Computed values

elementary step *Ni(CH3NC(CH3)NCH2)(Me-amd) → *Ni(Me-amd) + *CH3NC(CH3)NCH2 over Ni/Si-terminated NiSi(111), Me-amd: N,N'-dimethylacetamidinate; optB88-vdW//rev-vdW-DF2 (remark: the same calculation in rev-vdW-DF2 missed its lab check; the barrier may be far too high, as the path may not begin at the reactant's lowest pose); activation barrier from the adsorbed reactant 1.00 eV
H-transfer step from adsorbed CH3CHCH2 to the Ru(0001) surface, CH3CHCH2* → CH2CHCH2* + H*; optB88-vdW//rev-vdW-DF2 (remark: the same calculation in rev-vdW-DF2 missed its lab check); activation barrier from the adsorbed reactant 0.40 eV; energy of the transition state relative to the gas-phase reactant -0.92 eV